DFT results

With DD-RSH-CAM, we obtain for C5H5Br2N (Pca21) (at 1.5 GPa) a calculated smallest valence-to-conduction band gap at the same k-point of 4.960 eV.
Calculations on ZrHfS3Se (Cm, #8) with HSE06+D3(BJ) yield a calculated smallest valence-to-conduction band gap at the same k-point of 1.370 eV.
Calculations on cubic perovskite SrSiO3 with r²SCAN0 yield a calculated smallest valence-to-conduction band gap at the same k-point of 7.010 eV.
With GW (G0W0@r²SCAN), we obtain for Sc3InO6 (R3) (on the lattice of Sc3VO6) a calculated smallest valence-to-conduction band gap at the same k-point of 6.220 eV and an optical transition energy (median) of 10.25 eV.